Calculations on the (001) face of niobium iridium boride (NbIrB₃) [Cmcm] (film 9.5 angstroms in thickness) with mBEEF yield a density of states within about 0.2 eV of the Fermi level of 0.218 states/eV per atom.
Calculations on yttrium ruthenium oxide (Y₅Ru₂O₁₂) [C2/m] with DFT (r2SCAN) yield a mean electron mass of 1.30 m_e.
Calculations on Sc2TiMnSi2 [P-4m2] with MS0 (remark: doubtful) yield a density of states within about 0.2 eV of the Fermi level of 0.653 states/eV per atom, a spin polarisation near the Fermi level of -22.63 % and a largest spin moment on one atom of 2.435 μB.
With BEEF-vdW, we obtain for Mn substituting for Co (12-fold site) in Co21B6Sn2 [Fm-3m] (1 in 21) a density of states within about 0.4 eV of the Fermi level of 1.165 states/eV per atom, a spin polarisation near the Fermi level of -35.86 %, a net spin moment of the cell of 19.77 μB and a largest spin moment on one atom of 2.718 μB.
With DFT (r2SCAN), we obtain for Sn_Ga in ordered CaIn₀.₅Ga₀.₅N [P4mm] (sublattice concentration 1/4) a lattice constant a of 3.637 Å, a lattice constant c of 7.878 Å, a mean distance from the doped site to its nearest neighbour of 2.017 Å and a change in volume per atom of 1.974 %.
With DFT-PBEsol, we obtain for Sc2ZrCo3 [P4/mmm] (remark: without LO-TO splitting) a top optical phonon of 299 cm-1.
Calculations on wolframite-type FeMoO₄ [P2/c] with PET-OMat-S (machine-learned potential) yield a volume of 11.6 Å³/atom.
With rVV10, we obtain for neutral Ti_Hf in hafnium titanium vanadium selenide (Hf₂TiV₂Se₁₀) [P3̄m1] (supercell size: 45 atoms) a density of states within about 0.4 eV of the Fermi level of 0.518 states/eV per atom, a spin polarisation near the Fermi level of 53.06 %, a net spin moment of the cell of 6.643 μB and a largest spin moment on one atom of 1.291 μB.
With HISS, we obtain for the (101̄0) face of Cu₅In intermetallic [P6̄2m] (film 7.9 angstroms in thickness) a calculated band gap of 0.00 eV.
With HISS, we obtain for a neutral Si vacancy (site 5 of 7) in Si7C4Ge3 [P1] (28-atom cell) a density of states within about 0.4 eV of the Fermi level of 0.108 states/eV per atom.
With DFT (r2SCAN), we obtain for neutral V_Ge (site 2 of 3) in yttrium copper gallium germanide (Y₂Cu₃GaGe₄) [P4̄m2] (supercell size: 30 atoms) a density of states within about 0.4 eV of the Fermi level of 0.238 states/eV per atom.
Calculations on Y2Co2Zn [Immm] with PET-OMat-S (machine-learned potential) yield an energy of formation of -0.29 eV/atom.